First-principles data

compound & case & theory & remark & binding energy of the Ru 3d5/2 photoemission line (zero at the Fermi level, calibrated using one measured line) [eV] & Ru 3d5/2 binding energy shift relative to the substrate peak [eV] & initial-state contribution to the Ru 3d5/2 core-level shift relative to the substrate peak [eV] & final-state contribution to the Ru 3d5/2 core-level shift relative to the substrate peak [eV] \\
\hline
bare Ru(0001) surface & surface Ru atom (bonded to 9 Ru, and to Cl of the adsorbate; level with the adsorbate-free surface's top heavy atom; one of 7 alike) beside reacted WCl6 (split into Cl4W (on Ru) and 2 × Cl (on Ru)), coverage = 0.99/nm2 & r²SCAN ΔSCF on r²SCAN+rVV10 geometries & its lab check passed, but had no case like this; other products may be lower & 279.72 & -0.28 & -0.24 & -0.04 \\